With ωB97M-V//ωB97X-D3(BJ), we obtain for gaseous HfCp(NMe2) (name: (cyclopentadienyl)(dimethylamido)hafnium) (remark: spin-contaminated) an energy change of the cation on relaxation from the neutral geometry (with rearrangement) of -0.60 eV and a ΔE for anion relaxation from the neutral equilibrium structure of -0.02 eV.

Calculations on platinum at the gallium position (Pt(Ga)) in CuAu-I ordered In0.5Ga0.5As (spin state with total moment 0 μB for defect charge +1 and 1 μB for defect charge 0) with DD-r2SCAN (remark: the spin is unsure; such barriers missed their lab check, and real ones can be far lower) yield a ΔE_b for e⁻ capture (Marcus), initial charge state +1 of 0.55 eV, a classical barrier for hole capture at charge state 0 (configuration-coordinate diagram) of 0.08 eV and an activation barrier for capture of a hole at charge 0, Marcus model of 0.05 eV.

Calculations on the aqueous conversion of [Cu(C2H4N4)(OH)(H2O)3]⁺ (square pyramidal, doublet, ligand bound by 1 ring N, protonated at ring N) to [Cu(C2H3N4)(H2O)4]⁺ (square pyramidal, doublet, ligand bound by 1 ring N) (balanced by liquid water; ligand, in any protonation state: 3-amino-1,2,4-triazole) with PBE0-D3(BJ)/SMD//B3LYP-D4 with no outer waters (remark: not checked against measurements) yield a standard Gibbs energy change at 25 °C of 8.0 kJ mol⁻¹.

With dielectric-dependent range-separated hybrid r2SCAN, we obtain for the intralayer Se interstitial in freestanding monolayer 2H-WSe2 under 2% biaxial tensile strain a ground-state charge for electron chemical potential at midgap of 0.00 e, a largest stable q (signed) of 2 e and a minimum stable charge state of -1 e.

With r2SCAN+rVV10//rev-vdW-DF2, we obtain for CH2CHCHCCH2 adsorbed on the Mo(111) surface (remark: the same calculation in rev-vdW-DF2 missed its lab check on binding energies) a harmonic-oscillator adsorption free energy at 10 Pa, 200 °C of -2.71 eV, a harmonic-oscillator adsorption free energy at 10 Pa, 300 °C of -2.41 eV and a harmonic-oscillator adsorption free energy at 10 Pa, 400 °C of -2.11 eV.

With LAK + defect scattering theory, we obtain for a phosphorus interstitial (P(i)) in orthorhombic zirconium disilicide (ZrSi2) (Cmcm) (remark: not checked against measurements; a host atom left its site as it relaxed) an average residual resistivity per at.% over crystal directions, dilute limit of 69.4 μΩ cm per at.%.

With DFT (LDA), we obtain for TiO2 in the rutile structure with O partially replaced by N and F (1 and 1, respectively, in 16 formula units) (lowest arrangement found, stress-free, space group Fmm2, the ideal rutile cell's axes a ≤ b) (remark: the same calculation in r2SCAN+rVV10 missed its lab check; functionals disagree on how polar it is; the cell is polar, so this may be a frozen ferroelectric's response; undoped rutile TiO2 comes out much too soft) an a-axis soft-mode frequency of 56 1/cm, a soft-mode frequency ω_s in the b direction of 56 1/cm, a soft-mode frequency along the c axis of 70 1/cm, a soft-mode fraction of the ionic dielectric tensor component ε_ion,aa of 0.45, a relative contribution of the soft mode to the lattice dielectric constant along b of 0.45 and a fractional soft-mode contribution to ε_ion along c of 0.37.

Calculations on the reaction RuH* + H* → Ru* + H2* on Ru/Si-terminated CsCl-type RuSi(110) with harmonic transition-state theory on r2SCAN+rVV10//rev-vdW-DF2 (remark: the same calculation in rev-vdW-DF2 missed its lab check on barriers; a lower path, on which other bonds change too, may exist) yield a log₁₀(k_1/s⁻¹), forward step, per site with θ = 1 for each adsorbed reactant, T = 200 °C of -0.8, a log₁₀(k_1/s⁻¹), forward step, per site with θ = 1 for each adsorbed reactant, T = 300 °C of 1.5, a log₁₀(k_1/s⁻¹), forward step, per site with θ = 1 for each adsorbed reactant, T = 400 °C of 3.1 and a common logarithm of the rate constant of the back reaction in s⁻¹ per site, at 300 °C and unit coverages of 3.1.

Calculations on Au_ads on the S surface of free-standing monolayer 2H-WSSe (Janus) with r2SCAN+rVV10 (remark: such values missed their lab check) yield a (1+/0) defect level above the top of the valence band of 0.39 eV, a (1+/0) defect level below the bottom of the conduction band of 1.46 eV, a defect level ε(+1/0) with respect to the vacuum level of -5.28 eV, a (0/1-) defect level above the top of the valence band of 1.90 eV, a (0/1-) defect level below the bottom of the conduction band of -0.05 eV and a defect level ε(0/-1) with respect to the vacuum level of -3.76 eV.

With HSE06-D3(BJ)//r2SCAN+rVV10, we obtain for the reaction GaCH3(g) → GaCH3* (adsorption of a growth species) on clean GaAs (111)A substrate with the (2×2) surface structure (surface supercell of 1.66 nm²) (remark: not checked against measurements) a reaction energy for adsorption (negative if exothermic) of -0.90 eV.

With optB88-vdW//r2SCAN+rVV10, we obtain for the reaction O-H* + hexyne → O-(hexyne·H)* (hexyne = 3-hexyne) on a-Ta2O5 slab with 4.7 surface OH per nm² (supercell area of 1.27 nm²) (remark: r2SCAN+rVV10 missed its lab check on barriers; a lower path may exist; one patch of a glass that a learned potential made; the saddle may be that of another motion; the slab has a lower form) an E_a from the adsorbed state of 1.42 eV and an apparent barrier (transition state vs. separated reactants) of 0.32 eV.

Calculations on an O atom (bonded to 2 Ga and 1 Zn; 3.23 Å from the defect) at interstitial H (charge +1; as a hydroxyl; nearest metals Zn at 2.6 Å, In at 2.6 Å, In at 2.7 Å, Ga at 3.3 Å and Ga at 3.6 Å) in low-density non-crystalline InGaZnO4 (mass density 4.75 g/cm³) with HSE06 on r2SCAN geometries (remark: such values missed their lab check; a learned potential made the glass; includes a lasting rearrangement of the glass) yield a ¹⁷O QCC (C_Q) of 4.18 MHz.

With DFT-r2SCAN, we obtain for an O atom (bonded to 1 Ga and 2 Zn; to 1 In, 1 Ga and 2 Zn without the defect; 3.27 Å from the defect) at an O vacancy (charge +2; the missing O was bonded to 1 In, 1 Ga and 2 Zn; nearest metals Zn at 2.4 Å, In at 2.4 Å, Zn at 2.6 Å, Ga at 2.8 Å and Ga at 3.6 Å) in amorphous 1:1:2 indium-gallium-zinc oxide (remark: such values missed their lab check; a learned potential made the glass; includes a lasting rearrangement of the glass; the sign means little, as η is near 1) a ¹⁷O QCC (C_Q) of 4.54 MHz and an electric field gradient asymmetry parameter of 0.92.

With PBE0-D3(BJ)//ωB97X-D3(BJ), we obtain for gaseous RuF2(OH)⁺ (triplet, cation of: difluoro(hydroxo)ruthenium) (remark: the singlet is spin-contaminated, so the true gap is probably about twice this) a singlet energy relative to the triplet (without ZPE) of 0.33 eV.

With harmonic transition-state theory on optB88-vdW//rev-vdW-DF2, we obtain for the elementary step CH3OH* + * → CH3* + OH* on Al-terminated RuAl(100) (remark: the same calculation in rev-vdW-DF2 missed its lab check on barriers; a structure isn't fully relaxed) a lg(k_fwd/s⁻¹) at 200 °C of 7.2, a lg(k_fwd/s⁻¹) at 300 °C of 8.5, a lg(k_fwd/s⁻¹) at 400 °C of 9.4, a common logarithm of the rate constant of the back reaction in s⁻¹ per site, at 300 °C and unit coverages of -8.5 and a log10 of the reaction probability per gas-surface collision at 300 °C of -1.2.

Calculations on the splitting of surface-bound SiHN(C(CH3)(NCH(CH3)2))(CH(CH3)2) into surface-bound SiH and N,N'-diisopropylacetamidinate fragments on the Si-terminated (111) face of CoSi2 (iPr-amd: N,N'-diisopropylacetamidinate) with harmonic transition-state theory on rev-vdW-DF2 (remark: this method missed its lab check on barriers) yield a lg(k_fwd/s⁻¹) at 200 °C of 2.2, a lg(k_fwd/s⁻¹) at 300 °C of 4.1, a lg(k_fwd/s⁻¹) at 400 °C of 5.5 and a common logarithm of the rate constant of the back reaction in s⁻¹ per site, at 300 °C and unit coverages of 3.9.

With rev-vdW-DF2, we obtain for Al(Me-amd) adsorbed on Al-terminated θ-CuAl2(001) precovered with 10.9 Al per nm² (1.46 nm² cell, Me-amd: N,N'-dimethylacetamidinate) (remark: the surface itself rearranges) a minimum Al-Al bond length between adsorbate and surface of 2.66 Å, a minimum adsorbate–surface N–Al distance of 1.93 Å, a d_Al–N of the adsorbed species of 1.94 Å, a longest C–N bond in the adsorbed species of 1.47 Å and an adsorbate C–C bond length of 1.51 Å.

Calculations on solid Ru(C5Me5)(S2CNMe2)(CO) (molecular crystal, space group P-1, 4 formula units per primitive cell) with r2SCAN+rVV10//rev-vdW-DF2 (remark: the same calculation in rev-vdW-DF2 missed its lab check on differences between like compounds) yield a sublimation energy at 0 K without ZPE of 139.8 kJ mol⁻¹ and a subl. enthalpy (298 K, ΔE_static − 2RT approximation) of 134.9 kJ mol⁻¹.

Calculations on an ordered monolayer of the alkyne C6H10 (R-C≡CH → RCC* + ½ H2, R = butyl) on bare Co(0001) (3.81 molecules per nm², 1 per cell) with rev-vdW-DF2 (remark: not checked against measurements; uncertain by about 0.2 μB) yield a spin moment of the ferromagnetic slab after coating minus that before of -1.6 μB per molecule.

Calculations on the vapor-phase exchange reaction of HfF4 with SiH3N(CH3)2 yielding Hf(N(CH3)2)F3 and SiH3F with collision-limit rate theory on PW6B95-D3(BJ)//ωB97X-D3(BJ) (remark: not checked against measurements; no saddle was found, and the real rate may be far lower; a second search found a slower path, over a saddle) yield a log10 of the upper-bound bimolecular rate constant in cm³/(molecule·s) at 100 °C (high-pressure limit) of -12.2, a log10 of the upper-bound bimolecular rate constant in cm³/(molecule·s) at 200 °C (high-pressure limit) of -11.6, a log10 of the upper-bound bimolecular rate constant in cm³/(molecule·s) at 300 °C (high-pressure limit) of -11.2 and a log10 of the upper-bound bimolecular rate constant in cm³/(molecule·s) at 400 °C (high-pressure limit) of -11.0.

With B2GP-PLYP-D3(BJ)//ωB97X-D3(BJ), we obtain for the EI fragmentation Fe(CO)4(NH3) + e⁻ → [CO]⁺ + Fe(CO)3(NH3) + 2e⁻ (gas phase) (remark: not checked against measurements; the double hybrid and the other functionals disagree; spin-contaminated) a thermodynamic threshold (T = 0 K) of 17.11 eV.

With HSE06 on r2SCAN geometries, we obtain for an interstitial In in fluorinated silica glass (SiOF) containing 7% F (charge state 0, averaged over the lowest-energy site in each cell) (remark: not checked against measurements; the glass is a bond-switching model) a solution energy relative to a free In atom of 0.12 eV.

Calculations on TiO2 in the rutile structure with Sn occupying 1 of the Ti sites in 8 formula units ((110) film with in-plane lattice parameters fixed to those of IrO2, P1 symmetry, ideal rutile axes ordered a ≤ b) with PBEsol on r2SCAN+rVV10 geometries (remark: not checked against measurements) yield a mean Born dynamical charge of oxygen in the a direction of -3.02 e, an average Born effective charge of O along the b axis of -3.02 e and an average Born effective charge of O along the c axis of -3.35 e.

With ωB97M-V//ωB97X-D3(BJ), we obtain for the gas-phase dissociative ionization e⁻ + Li(MeCp) → Li + MeCp⁺ + 2 e⁻ (remark: not checked against measurements; a ground state's spin is unsure) a thermodynamic threshold (T = 0 K) of 11.54 eV.